r²SCAN0, of the electrons alone, at long wavelengths run on YPtF7 (P21) finished: double refraction = 0.014, RI = 1.546
r2SCAN run on Y2Fe2Co15 (R-3m) finished: theoretical band gap = 0.00 eV
r²SCAN+rVV10 run on TeSe (P1) finished: cell volume per atom = 30.2 Å^3/atom
r2SCAN run on BaGe4O9 (P-6c2) finished: net magnetization = 0.00 μB/atom
Boltzmann equation in PET-MAD, on a structure that the potential relaxed and DFT didn't run on Ti(CO3)2 (Pa-3), temperature: 300 finished: average lattice thermal conductivity at 300 K from the Boltzmann transport equation with a machine-learned potential = 1.45 W/(m·K), lattice thermal conductivity along the most conductive direction at 300 K from the Boltzmann transport equation with a machine-learned potential = 1.45 W/(m·K), lattice thermal conductivity along the least conductive direction at 300 K (BTE, machine-learned potential) = 1.45 W/(m·K), κL anisotropy (max/min) at 300 K from the phonon BTE with an ML potential = 1.00, average isotopically pure lattice thermal conductivity at 300 K (BTE, machine-learning potential) = 1.45 W/(m·K), average fractional linewidth Γ/ω at T = 300 K from the phonon BTE with an ML potential = 7.20 %
r²SCAN, from the optical spectrum run on ScHfPd6 (P4/mmm) finished: plasma frequency of the Drude term = 4.01 eV
r2SCAN run on CrFe11Si4 (P4mm) finished: ρ = 7.22 g/cm³, cohesive energy (E_coh) = 4.74 eV/atom, D(EF) = 0.577 per eV per atom
Boltzmann equation in r²SCAN run on Y2SnSe (I41/amd) (remark: without scattering by electrons; metallic, and in good metals electrons carry most of the heat; the lattice part leaves out scattering by electrons, so may be too high) finished: max/min LTC anisotropy at 300 K (DFT-r2SCAN + BTE) = 1.62, smallest eigenvalue of the κL tensor at 300 K (r2SCAN-BTE) = 8.28 W/(m·K), directionally averaged lattice contribution to the thermal conductivity at 300 K (DFT, r2SCAN) = 11.69 W/(m·K)
r2SCAN run on K3Ta(O2)4 (I-42m) finished: ρ = 3.93 g/cm³, energy relative to competing phases = 123 meV atom⁻¹, cohesive energy (E_coh) = 4.34 eV/atom
r2SCAN run on Li2BaGeTe4 (I-42m) finished: bulk modulus = 27 GPa
r2SCAN run on La4Ni2InB6 (Cmmm) finished: E_f = -0.25 eV/atom
r²SCAN+rVV10 run on Sr2In2SnS7 (P21/m) finished: modulus of rigidity (G) = 29 GPa, Young's modulus of elasticity = 74 GPa
AMSET without the carriers' screening of phonons (r²SCAN's bands fitted to HSE06's, with spin-orbit coupling) run on ordered Ga0.5Al0.5N (Pna21), temperature: 600, bands: hse06, carriers: holes, doping: 19 finished: μp at 600 K from AMSET = 7 cm2/V·s, hole drift mobility along the second-best axis at T = 600 K from AMSET = 5 cm2/V·s, ratio of POP to total scattering rate for holes in the pristine crystal at T = 600 K = 89 %, hole POP scattering rate at 600 K (undoped crystal) = 133.9 per ps, AMSET-calculated mobility at 600 K for a hole concentration of 10¹⁹ cm⁻³ = 5 cm2/V·s, σ (p = 10¹⁹ cm⁻³, 600 K, AMSET) = 9 S/cm
r2SCAN run on GdCdGa (P-62m) finished: ρ = 8.36 g/cm³, energy relative to competing phases = -13 meV atom⁻¹, cohesive energy (E_coh) = 3.21 eV/atom, D(EF) = 0.12 per eV per atom
r²SCAN, with independent particles run on CsAu4Bi4 (P42/nmc), gap: HSE06 finished: absorber thickness for OD = 3 at λ = 193 nm = 66 nm, Re(ñ) of the film at 193 nm = 1.03, k_film(193 nm) = 1.72
r²SCAN+rVV10 with independent particles and HSE06's gap, where absorption reaches 1 per μm run on hexagonal YInO3 (P63cm) (remark: by direct transitions alone, 0.35 eV above the indirect gap) finished: absorption onset (α = 1 μm⁻¹) = 3.95 eV